compound, symmetry, system, method, calculated band gap [eV]
HfPd6Zn5, "Cmmm, No. 65", "(010)-oriented surface, 18.1 Å film", HSE12, 0.0